DFT results

Compound	Functional	Result
I41/a SrWO4(112) on I-42d CaGeN2(110), fit 2	r2SCAN+rVV10	ideal work of separation (W$_{sep}$) 1.20 J m-2; shortest distance across the interface 1.88 Å; potential step due to the interface dipole 0.983 eV
hexagonal Si$_{3}$N$_{4}$(11$\bar{2}$0)/CuInSe$_{2}$(101)	r2SCAN+rVV10	ideal work of separation (W$_{sep}$) 1.68 J m-2; shortest distance across the interface 1.88 Å; potential step due to the interface dipole 2.69 eV
Ba$_{5}$Ta$_{4}$O$_{15}$(0001)/SiO$_{2}$(101) (P4$_{1}$2$_{1}$2)	r2SCAN+rVV10	ideal work of separation (W$_{sep}$) 0.397 J m-2; shortest distance across the interface 2.55 Å; potential step due to the interface dipole -2.25 eV
Mg(0001)/NbRu(110)	r2SCAN+rVV10	ideal work of separation (W$_{sep}$) 2.76 J m-2; shortest distance across the interface 2.64 Å; contact potential V$_{c}$ -0.687 eV